First-principles data

* SnGeSi$_{4}$O$_{12}$ (C2): HSE06@PBE calculated band gap 5.59 eV
* TiWCN (R3m): PET-MAD-S 1.6 (machine-learned potential) volume 10.1 Å³/atom